DFT results

aqueous Si–N hydrolysis (cluster: Si(NH2)3-NHSi(CH3)3, model for: SiCN, reagent: H2O, assisting species: H3PO4), associative pathway, 3 additional explicit waters, etchant concentration 1 mol/L
functional: r2SCAN-D4/SMD//B3LYP-D4
remark: this method missed its lab check; the change with temperature is unreliable; the vibrations don't confirm a saddle; probably overstates the barrier, as another protonated group would leave first; ωB97M-V's Si-N barriers are far below those from measured etch rates
log10 of the Eyring rate constant per bond (s⁻¹) at 80 °C and 1 M etchant: 0.2
log10 of the Eyring rate constant per bond (s⁻¹) at 160 °C and 1 M etchant: 2.7

aqueous cleavage of the Ga-O bond of Ga(OH)2(H2O)-OZn(OH)(H2O)2 (a cluster model of an oxide of In, Ga, Zn or Sn, such as IGZO or ITO) by acid hydrolysis with H3O⁺, hydrolysis reaction, 3 additional explicit waters, etchant concentration 1 mol/L
functional: r2SCAN-D4/SMD//B3LYP-D4
remark: this method missed its lab check; the change with temperature is unreliable; the metal has fewer neighbors than in many solids, so may react far more easily than its film; the metal may hold too few waters; ωB97M-V's barriers on metals are below measured ones; forms with a further bridge, which can be much lower, were left out
log10 of the Eyring rate constant per bond (s⁻¹) at 80 °C and 1 M etchant: 3.2
log10 of the Eyring rate constant per bond (s⁻¹) at 160 °C and 1 M etchant: 4.8

aqueous cleavage of the Ge-O bond of Ge(OH)3-OSiH3 (a cluster model of SiGe's oxide) by acetic acid, associative pathway, 3 additional explicit waters, etchant concentration 1 mol/L
functional: ωB97M-V/C-PCM//B3LYP-D4
remark: this method missed its lab check; the change with temperature is unreliable
log10 of the Eyring rate constant per bond (s⁻¹) at 80 °C and 1 M etchant: 0.3

wet-etch reaction in which liquid water breaks the Si-Si bond of silicon modeled as a Si(OH)3-SiH3 cluster, no further explicit waters, etchant at 1 mol/L, direct path with no adduct
functional: ωB97M-V/C-PCM//B3LYP-D4
remark: this method missed its lab check; the change with temperature is unreliable
log10(k_Eyring/s⁻¹) per bond at 80 °C in pure water: -10.1
log10(k_Eyring/s⁻¹) per bond at 160 °C in pure water: -6.6

aqueous-phase reaction of two molecules of HF with the Si model cluster Si(SiH3)F2-SiH3 that breaks the Si–Si bond, 3 additional explicit water molecules, 1 M preassociated etchant, associative pathway
functional: r2SCAN-D4/SMD//B3LYP-D4
remark: this method missed its lab check; the change with temperature is unreliable
log10 k (Eyring, per bond, k in s⁻¹, 80 °C, 1 M preassociated etchant): -1.0

aqueous oxidation of the Ge-Ge bond of GeH2(GeH3)-GeH3 (a cluster model of germanium) by H2O2 with H3O⁺, extra explicit H2O: 3, etchant: 1 M and preassociated, oxidation: single-step
functional: ωB97M-V/C-PCM//B3LYP-D4
remark: this method missed its lab check; the change with temperature is unreliable; probably too high, as this functional overestimates saddles with a long O-O bond; ωB97M-V's barriers for Ge and SiGe are far above those from measured etch rates
log10 k (Eyring, per bond, k in s⁻¹, 80 °C, 1 M preassociated etchant): -9.7

Si–N bond cleavage in Si(CH2SiH3)(OH)2-NHSiH3 (a cluster model of SiCN) by H3PO4 in aqueous solution, associative pathway, 3 additional explicit waters, etchant concentration 1 mol/L
functional: PBE0-D3(BJ)/SMD//B3LYP-D4
remark: this method missed its lab check; the change with temperature is unreliable; ωB97M-V's Si-N barriers are far below those from measured etch rates
log10 of the Eyring rate constant per bond (s⁻¹) at 80 °C and 1 M etchant: 5.5
log10 of the Eyring rate constant per bond (s⁻¹) at 160 °C and 1 M etchant: 4.8

Si nitride Si-N bond cleavage by HF + H3O⁺ (Si(NHSiH3)2(OH)-NHSiH3 cluster, water as solvent), 3 additional explicit water molecules, 1 M preassociated etchant, associative pathway
functional: ωB97M-V/C-PCM//B3LYP-D4
remark: this method missed its lab check; the change with temperature is unreliable; ωB97M-V's Si-N barriers are far below those from measured etch rates
log10 k (Eyring, per bond, k in s⁻¹, 80 °C, 1 M preassociated etchant): 7.3

N(CH3)4⁺-assisted Si–O cleavage by aqueous OH⁻ in the Si(OSiH3)2F-OSiH3 model of SiO2, 3 additional explicit water molecules, 1 M preassociated etchant, associative pathway
functional: ωB97M-V/C-PCM//B3LYP-D4
remark: this method missed its lab check; the change with temperature is unreliable
log10 k (Eyring, per bond, k in s⁻¹, 80 °C, 1 M preassociated etchant): 3.9

Si–Si bond oxidation in SiH2(OH)-SiF3 (Si cluster model) by aqueous HO2⁻, 3 extra explicit H2O, [etchant] = 1 M, multistep oxidation pathway
functional: ωB97M-V/C-PCM//B3LYP-D4
remark: this method missed its lab check; the change with temperature is unreliable
log10 of the Eyring rate constant per bond (s⁻¹) at 80 °C and 1 M etchant: 7.1

the aqueous cleavage of the Sn-O bond of Sn(OH)3-OSn(OH)3 (a cluster model of SnO2) by acid hydrolysis with H3O⁺, 2 further explicit waters, etchant at 1 mol/L, hydrolysis
functional: r2SCAN-D4/SMD//B3LYP-D4
remark: this method missed its lab check; the change with temperature is unreliable; the metal has fewer neighbors than in many solids, so may react far more easily than its film; the metal may hold too few waters; ωB97M-V's barriers on metals are below measured ones; forms with a further bridge, which can be much lower, were left out
log10 of the Eyring rate constant per bond (s⁻¹) at 80 °C and 1 M etchant: 4.4
log10 of the Eyring rate constant per bond (s⁻¹) at 160 °C and 1 M etchant: 5.8

Si-Si bond cleavage in Si(SiH3)2(OH)-SiH3 (a cluster model of silicon) by H3PO4 in aqueous solution, 3 extra explicit H2O, [etchant] = 1 M, direct route, no adduct
functional: ωB97M-V/C-PCM//B3LYP-D4
remark: this method missed its lab check; the change with temperature is unreliable
log10 of the Eyring rate constant per bond (s⁻¹) at 80 °C and 1 M etchant: -7.8
log10 of the Eyring rate constant per bond (s⁻¹) at 160 °C and 1 M etchant: -6.1

SiH2(GeH3)-H + OH⁻ (aqueous Si-H cleavage, SiGe cluster model), associative pathway, 3 additional explicit waters, etchant concentration 1 mol/L
functional: LC-ωPBE-D3(BJ)/SMD//B3LYP-D4
remark: this method missed its lab check; the change with temperature is unreliable
log10 of the Eyring rate constant per bond (s⁻¹) at 80 °C and 1 M etchant: 0.3

aqueous cleavage of the Hf-O bond of Hf(OH)3-OTi(OH)3 (a cluster model of doped or mixed HfO2) by HF, 3 additional explicit water molecules, 1 M etchant, pathway in which the metal first binds the incoming group
functional: ωB97M-V/C-PCM//B3LYP-D4
remark: this method missed its lab check; the change with temperature is unreliable; the metal has fewer neighbors than in many solids, so may react far more easily than its film; the metal may hold too few waters; ωB97M-V's barriers on metals are below measured ones; forms with a further bridge, which can be much lower, were left out
log10 of the Eyring rate constant per bond (s⁻¹) at 80 °C and 1 M etchant: 0.0

hydrolysis of the Si–N bond in the silicon nitride cluster model Si(NH2)3-N(SiH3)2 by water in aqueous solution, extra explicit H2O: 3, medium: pure water, mechanism: associative
functional: ωB97M-V/C-PCM//B3LYP-D4
remark: this method missed its lab check; the change with temperature is unreliable; probably overstates the barrier, as another protonated group would leave first; ωB97M-V's Si-N barriers are far below those from measured etch rates
log10(k_Eyring/s⁻¹) per bond at 80 °C in pure water: -1.6
log10(k_Eyring/s⁻¹) per bond at 160 °C in pure water: -0.6

the aqueous cleavage of the Si-O bond of SiH2(OH)-OSiH3 (a cluster model of hydrogen silsesquioxane) by acid hydrolysis with H3O⁺, 3 further explicit waters, etchant at 1 mol/L, associative path
functional: PBE0-D3(BJ)/SMD//B3LYP-D4
remark: this method missed its lab check; the change with temperature is unreliable; probably too high, as the hydronium must stay beside the bond
log10 of the Eyring rate constant per bond (s⁻¹) at 80 °C and 1 M etchant: -0.2
log10 of the Eyring rate constant per bond (s⁻¹) at 160 °C and 1 M etchant: 0.4

the aqueous cleavage of the Si-N bond of Si(NH2)2-NH in the ring Si(NH2)2NH(SiH2NH) (a cluster model of silicon nitride) by F⁻, 3 further explicit waters, etchant at 1 mol/L, associative path
functional: ωB97M-V/C-PCM//B3LYP-D4
remark: this method missed its lab check; the change with temperature is unreliable; ωB97M-V's Si-N barriers are far below those from measured etch rates
log10 of the Eyring rate constant per bond (s⁻¹) at 80 °C and 1 M etchant: 2.6

Si–N bond cleavage in Si(NH2)3-NHBH2 (a cluster model of SiBN) by H3PO4 in aqueous solution, associative pathway, 3 additional explicit waters, etchant concentration 1 mol/L
functional: r2SCAN-D4/SMD//B3LYP-D4
remark: this method missed its lab check; the change with temperature is unreliable; probably overstates the barrier, as another protonated group would leave first; ωB97M-V's Si-N barriers are far below those from measured etch rates
log10 of the Eyring rate constant per bond (s⁻¹) at 80 °C and 1 M etchant: -1.2
log10 of the Eyring rate constant per bond (s⁻¹) at 160 °C and 1 M etchant: 1.5

Ge–H bond cleavage in GeF3-H by HF2⁻ in aqueous solution, associative pathway, 3 additional explicit waters, etchant concentration 1 mol/L
functional: LC-ωPBE-D3(BJ)/SMD//B3LYP-D4
remark: this method missed its lab check; the change with temperature is unreliable; ωB97M-V's barriers for Ge and SiGe are far above those from measured etch rates
log10 of the Eyring rate constant per bond (s⁻¹) at 80 °C and 1 M etchant: 3.9

aqueous cleavage of the Si-O bond of Si(OSi(OH)3)2F-OSi(OH)3 (a cluster model of SiO2) by F⁻, associative pathway, 3 additional explicit waters, etchant concentration 1 mol/L
functional: r2SCAN-D4/SMD//B3LYP-D4
remark: this method missed its lab check; the change with temperature is unreliable
log10 of the Eyring rate constant per bond (s⁻¹) at 80 °C and 1 M etchant: 2.0

attack of H3PO4(aq) that breaks the Si–N bond of Si(NH2)2(OH)-NH2 (a cluster representing silicon nitride), associative pathway, 3 additional explicit waters, etchant concentration 1 mol/L
functional: ωB97M-V/C-PCM//B3LYP-D4
remark: this method missed its lab check; the change with temperature is unreliable; ωB97M-V's Si-N barriers are far below those from measured etch rates
log10 of the Eyring rate constant per bond (s⁻¹) at 80 °C and 1 M etchant: 7.0
log10 of the Eyring rate constant per bond (s⁻¹) at 160 °C and 1 M etchant: 8.3

aqueous Si(OH)3-NHSi(CH3)3 + F⁻ reaction (Si–N cleavage, SiCN cluster model), associative pathway, 3 additional explicit waters, etchant concentration 1 mol/L
functional: LC-ωPBE-D3(BJ)/SMD//B3LYP-D4
remark: this method missed its lab check; the change with temperature is unreliable; ωB97M-V's Si-N barriers are far below those from measured etch rates
log10 of the Eyring rate constant per bond (s⁻¹) at 80 °C and 1 M etchant: 0.0

Ge–Si bond cleavage in GeH2(SiH3)-SiH3 (a cluster model of SiGe) by HCl in aqueous solution, extra explicit H2O: 3, etchant: 1 mol/L, preassociated, pathway: direct, no adduct
functional: LC-ωPBE-D3(BJ)/SMD//B3LYP-D4
remark: this method missed its lab check; the change with temperature is unreliable; ωB97M-V's barriers for Ge and SiGe are far above those from measured etch rates
log10 k (Eyring, per bond, k in s⁻¹, 80 °C, 1 M preassociated etchant): -11.7

the aqueous cleavage of the Si-H bond of Si(OSiH3)2(SiH3)-H (a cluster model of silicon's native oxide) by water, 3 further explicit waters, in pure water, associative path
functional: PBE0-D3(BJ)/SMD//B3LYP-D4
remark: this method missed its lab check; the change with temperature is unreliable
log10(k_Eyring/s⁻¹) per bond at 80 °C in pure water: -1.5
log10(k_Eyring/s⁻¹) per bond at 160 °C in pure water: -0.7